Simulation summary

I$_4$NaSb (P2/c), temperature: 300
functional: derived from AMSET without the carriers' screening of phonons (r2SCAN's bands fitted to HSE06's, with spin-orbit coupling), and from the phonons' Boltzmann equation (r2SCAN+rVV10)
peak p-type ZT at 600 K with the lattice thermal conductivity scaled from 300 K: 0.3

SSe$_2$Y$_2$ (Immm)
functional: derived from AMSET without the carriers' screening of phonons (r2SCAN's bands fitted to HSE06's, with spin-orbit coupling), and from the phonons' Boltzmann equation (r2SCAN)
peak p-type ZT at 600 K with the lattice thermal conductivity scaled from 300 K: 0.0429

tetragonal Li2SrSiTe4 (I-42m)
functional: derived from AMSET without the carriers' screening of phonons (r2SCAN's bands fitted to HSE06's, with spin-orbit coupling), and from the phonons' Boltzmann equation (r2SCAN+rVV10)
peak p-type ZT at 600 K with the lattice thermal conductivity scaled from 300 K: 0.232

GeSi2S6 (C2/c)
functional: derived from AMSET without the carriers' screening of phonons (r2SCAN's bands fitted to HSE06's, with spin-orbit coupling), and from the phonons' Boltzmann equation (r2SCAN+rVV10)
peak p-type ZT at 600 K with the lattice thermal conductivity scaled from 300 K: 0.104

GaInTe$_4$Zn (I$\bar{4}$)
functional: derived from AMSET without the carriers' screening of phonons (r2SCAN's bands fitted to HSE06's, with spin-orbit coupling), and from the phonons' Boltzmann equation (r2SCAN)
peak p-type ZT at 600 K with the lattice thermal conductivity scaled from 300 K: 0.335

ottemannite tin sesquisulfide (Pnma)
functional: derived from AMSET without the carriers' screening of phonons (r2SCAN's bands fitted to HSE06's, with spin-orbit coupling), and from the phonons' Boltzmann equation (r2SCAN+rVV10)
peak p-type ZT at 600 K with the lattice thermal conductivity scaled from 300 K: 0.3

CuCdAuSiTe4 (I-4)
functional: derived from AMSET without the carriers' screening of phonons (r2SCAN's bands fitted to HSE06's, with spin-orbit coupling), and from the phonons' Boltzmann equation (r2SCAN+rVV10)
peak p-type ZT at 600 K with the lattice thermal conductivity scaled from 300 K: 1.86

Ag$_2$HgSiTe$_4$ (I$\bar{4}$), temperature: 300
functional: derived from AMSET without the carriers' screening of phonons (r2SCAN's bands fitted to HSE06's, with spin-orbit coupling), and from the phonons' Boltzmann equation (r2SCAN+rVV10)
peak p-type ZT at 600 K with the lattice thermal conductivity scaled from 300 K: 1.66